{"compound": "near-interface In_Al in an a-Al2O3/a-InGa3Zn2O8 stack", "system": "within a-InGa3Zn2O8, 0.0 Å beyond interface 2, first shell of 4 O", "method": "TASK", "remark": "one site in one model; one charge is only metastable; the glass itself may hold the carrier; involves a charge at which the stack's own anions bond to each other; not converged with the cell's size; the same calculation in HSE06 missed its lab check", "ε(+2/+1) − E_VBM, a-InGa3Zn2O8 [eV]": -0.25, "ε(+2/0) − E_VBM, a-InGa3Zn2O8 [eV]": -0.04}